Simulation summary

HgZn₂CdSSe₃ in Cm, no. 8 (+0.75% (001) biaxial strain) was studied in DFT (r2SCAN), where its total energy per atom referenced to zero strain equals 0.659 meV atom⁻¹ and its avg. in-plane stress (+ = tension) equals 0.562 GPa. Within DFT-PBEsol, KTlSeS in Ima2, no. 46 (ε = +2.25% along [010], all other strain components zero) is found to have a total energy per atom referenced to zero strain of 1.564 meV atom⁻¹ and a uniaxial stress σ (positive in tension) of 0.792 GPa. Within DFT-PBEsol, SnGe4Se4Te in R3m (+1.5% biaxial strain in the (0001) plane, other dimensions held) is found to have a total energy per atom referenced to zero strain of 4.168 meV atom⁻¹ and an avg. in-plane stress (+ = tension) of 1.831 GPa. Within PET-OMat-S (machine-learned potential), hcp Ag in P6₃/mmc, no. 194 (-2% (11-20) biaxial strain) is found to have a total energy per atom referenced to zero strain of 4.679 meV atom⁻¹ and an avg. in-plane stress (+ = tension) of -2.061 GPa. Within PET-MAD-S 1.6+D3(BJ) (machine-learned potential), PdPtSn2S8 in P-1 (+3.6% biaxial strain in the (100) plane) is found to have a total energy per atom referenced to zero strain of 29.47 meV atom⁻¹ and an avg. in-plane stress (+ = tension) of 6.075 GPa. Ga₂Al₂PAs₃ in Fmm2, no. 42 (-0.75% (001) biaxial strain) was studied in DFT (r2SCAN), where its total energy per atom referenced to zero strain equals 1.009 meV atom⁻¹ and its avg. in-plane stress (+ = tension) equals -0.981 GPa. Within DFT-PBEsol, Sn₄GeTe₅ in I4, no. 79 (sheared by +3.38% between the [100] and [001] axes) is found to have a total energy per atom referenced to zero strain of 1.377 meV atom⁻¹ and a shear stress component of 0.452 GPa. Within MACE-MPA-0 (machine-learned potential), Pd3Si2 in R-3m (-1.2% biaxial strain in the (0001) plane) is found to have a total energy per atom referenced to zero strain of 1.718 meV atom⁻¹ and an avg. in-plane stress (+ = tension) of -1.555 GPa.